DFT results

| Crystal | Space group | Case | Theory | Calculated Kane energy at the minimum direct band gap [eV] |
|---|---|---|---|---|
| BiRb2Cs2H | Cmc21, no. 36 | gap: HSE06, wavelength: 589, thickness: 500 | r2SCAN+rVV10 | 1.11 |